{"formula": "K2Ge(IO3)6", "sg": "R-3, no. 148", "xc": "DFT (r2SCAN)", "highest polar LO phonon frequency [cm^-1]": 833}
{"formula": "defect chalcopyrite ZnGa2Te4", "sg": "I-4", "case": "holes", "xc": "HSE06 + SOC", "S at carrier concentration 1e+18 cm⁻³ and T = 300 K [μV K⁻¹]": 433, "S at carrier concentration 1e+19 cm⁻³ and T = 300 K [μV K⁻¹]": 252, "S at carrier concentration 1e+20 cm⁻³ and T = 300 K [μV K⁻¹]": 108, "S at carrier concentration 1e+21 cm⁻³ and T = 300 K [μV K⁻¹]": 32}
{"formula": "monoclinic NiP2", "sg": "C2/c", "xc": "DFT (r2SCAN)", "Fröhlich polaron constant α of conduction electrons": 0.052, "electron-polaron binding energy Eb [meV]": 1.9, "polaron-renormalized electron effective mass [m0]": 0.18, "Fröhlich electron-phonon coupling parameter for holes": 0.107, "hole polaron binding energy [meV]": 3.9, "polaron mass for holes [m0]": 0.51}
{"formula": "Ca3Fe3N5", "sg": "P-1", "case": "N 1s core level", "xc": "hybrid DFT (HSE06)", "VBM-referenced binding energy (BE) [eV]": 394.62}
{"formula": "RhAsSe", "sg": "P213, no. 198", "xc": "DFT (r2SCAN)", "effective e33 along the optimum direction [C/m2]": 0.19, "maximum longitudinal piezoelectric coefficient d33* [pC/N]": 1.2, "highest shear-mode piezoelectric charge coefficient [pC/N]": 2.1, "magnitude of the hydrostatic piezoelectric coefficient dh [pC/N]": 0.0, "highest longitudinal piezoelectric coefficient g [mV m/N]": 6.1, "highest thickness coupling coefficient k_t² [%]": 0.1}
{"formula": "CrGe (chromium monogermanide)", "sg": "P213, no. 198", "case": "Ge 3d photoelectron line, reference: germanium, in space group 227", "xc": "DFT (r2SCAN)", "core-level binding energy referenced to the Fermi level [eV]": 28.83, "core-level shift [eV]": -0.53, "initial-state shift [eV]": -0.16, "core-level shift due to final-state effects [eV]": -0.38}
{"formula": "Cu2CdGeTeSe3", "sg": "Cm", "xc": "r2SCAN+rVV10", "computed bandgap [eV]": 0.14}
{"formula": "NdNiSn", "sg": "Pnma, no. 62", "xc": "DFT (r2SCAN)", "temperature coefficient of resistivity at 300 K [% per K]": 0.35, "specific electrical resistance at 77 K [uOhm cm]": 15, "300 K resistivity of a 8 nm line along the most conductive of the three axes [uOhm cm]": 68, "current-weighted electron mean free path at 300 K [nm]": 3.0, "Drude relaxation time at 300 K [fs]": 7.7, "carrier thermal conductivity at 300 K according to the Wiedemann–Franz law [W/mK]": 9.4}